Computed values

- HfPd8Zr3 (Immm, orthorhombic): PET-MAD-S 1.6 (machine-learned potential) shear sound speed (polycrystalline) 1.638 km s⁻¹, elastic Debye temperature θ_D 214.7 K
- BrF3PdTl2 (Amm2, orthorhombic): PBEsol shear sound speed (polycrystalline) 1.071 km s⁻¹, elastic Debye temperature θ_D 128.0 K